Computed values

monoclinic Ga₂O₃, As on the O site, on the O site with 4 Ga neighbours at a mean 2.01 Å, net spin 0 μB at charge +3 and 1 μB at charge +2, in a metastable form at charge +2 | r²SCAN (remark: it has rearranged away from the named sites; one charge is never the lowest (negative U); the host also self-traps holes; such barriers missed their lab check, and real ones can be far lower) | classical hole capture barrier at charge +2 from the configuration coordinate diagram: 0.12 eV
4H-SiC [P63mc], Mg on Si's site next to a vacancy of C, on the hexagonal site of C and the quasi-cubic site of Si, net spin 0 μB at charge 0 and 1 μB at charge -1 | r²SCAN (remark: from an extrapolated curve; such barriers missed their lab check, and real ones can be far lower) | ΔE_b for electron capture, q = 0 (classical, from potential energy curves along the configuration coordinate): 0.10 eV
wurtzite GaN, interstitial W atom, net spin 1 μB at charge +3 and 2 μB at charge +2, in a metastable form at charge +3 | r²SCAN (remark: the carrier changes its orbital on the way; from an extrapolated curve; such barriers missed their lab check, and real ones can be far lower) | ΔE_b for electron capture, q = +3 (classical, from potential energy curves along the configuration coordinate): 0.29 eV | classical hole capture barrier at charge +2 from the configuration coordinate diagram: 0.02 eV
bixbyite In₂O₃, O self-interstitial, net spin 1 μB at charge -1 and 0 μB at charge -2 | HSE06 (remark: one charge is never the lowest (negative U); the host also self-traps holes; from an extrapolated curve; such barriers missed their lab check, and real ones can be far lower) | classical hole capture barrier at charge -2 from the configuration coordinate diagram: 0.36 eV
InGaZnO4 [P2/m], Co on Ga's site, with its cations ordered, net spin 3 μB at charge +1 and 4 μB at charge 0 | HISS (remark: the spin is unsure; a lower electronic state was found; such barriers missed their lab check, and real ones can be far lower) | ΔE_b for electron capture, q = +1 (classical, from potential energy curves along the configuration coordinate): 0.96 eV | ΔE_b for e⁻ capture (Marcus), initial charge state +1: 1.52 eV | classical hole capture barrier at charge 0 from the configuration coordinate diagram: 0.04 eV | non-radiative hole-capture barrier by Marcus theory, starting from charge state 0: 0.06 eV
baddeleyite-type HfO₂, Ca on the Hf site, net spin 1 μB at charge -1 and 0 μB at charge -2 | HSE06 (remark: one charge is never the lowest (negative U); such barriers missed their lab check, and real ones can be far lower) | ΔE_b for electron capture, q = -1 (classical, from potential energy curves along the configuration coordinate): 2.48 eV
alpha-Al2O3 [R-3c], interstitial Rh, net spin 0 μB at charge -1 and 1 μB at charge -2 | HSE06 (remark: the same atoms are lower as another defect; from an extrapolated curve; such barriers missed their lab check, and real ones can be far lower) | ΔE_b for electron capture, q = -1 (classical, from potential energy curves along the configuration coordinate): 0.24 eV | ΔE_b for e⁻ capture (Marcus), initial charge state -1: 0.22 eV
quartz (SiO₂) [P3₂21], interstitial H atom complexed with As on the Si site, net spin 1 μB at charge -1 and 0 μB at charge -2, in a metastable form at charge -1 | HSE06 (remark: one charge is never the lowest (negative U); the pair isn't bound at some charges; such barriers missed their lab check, and real ones can be far lower) | ΔE_b for electron capture, q = -1 (classical, from potential energy curves along the configuration coordinate): 0.03 eV | ΔE_b for e⁻ capture (Marcus), initial charge state -1: 0.02 eV
β-Si₃N₄, Os on the Si site, net spin 2 μB at charge +2 and 1 μB at charge +1 | DD-r2SCAN (remark: the spin is unsure; such barriers missed their lab check, and real ones can be far lower) | classical hole capture barrier at charge +1 from the configuration coordinate diagram: 0.00 eV | non-radiative hole-capture barrier by Marcus theory, starting from charge state +1: 0.00 eV
diamond cubic Si [Fd3̄m], interstitial H atom complexed with a Sb substitutional, net spin 0 μB at charge +2 and 1 μB at charge +1 | HISS (remark: one charge is never the lowest (negative U); the pair isn't bound at some charges; from an extrapolated curve; such barriers missed their lab check, and real ones can be far lower) | ΔE_b for electron capture, q = +2 (classical, from potential energy curves along the configuration coordinate): 0.63 eV | classical hole capture barrier at charge +1 from the configuration coordinate diagram: 2.24 eV
zinc blende GaAs [F4̄3m], missing Ga atom, net spin 1 μB at charge -2 and 0 μB at charge -3 | HSE06 (remark: such barriers missed their lab check, and real ones can be far lower) | ΔE_b for electron capture, q = -2 (classical, from potential energy curves along the configuration coordinate): 0.10 eV
m-ZrO₂, Li on the Zr site, net spin 1 μB at charge 0 and 0 μB at charge -1 | r²SCAN (remark: such barriers missed their lab check, and real ones can be far lower) | ΔE_b for electron capture, q = 0 (classical, from potential energy curves along the configuration coordinate): 0.85 eV
zinc blende SiGe [F4̄3m], missing Ge atom, an ordered alloy, net spin 1 μB at charge -1 and 2 μB at charge -2 | r²SCAN (remark: the same atoms are lower as another defect; the spin is unsure; the carrier changes its orbital on the way; from an extrapolated curve; such barriers missed their lab check, and real ones can be far lower) | classical hole capture barrier at charge -2 from the configuration coordinate diagram: 0.54 eV
Hf1 O4 Zr1 [Pc], Pt on the Hf site, net spin 1 μB at charge -1 and 0 μB at charge -2, in a metastable form at charge -1 | DD-r2SCAN (remark: the host also self-traps holes; from an extrapolated curve; such barriers missed their lab check, and real ones can be far lower) | classical hole capture barrier at charge -2 from the configuration coordinate diagram: 0.50 eV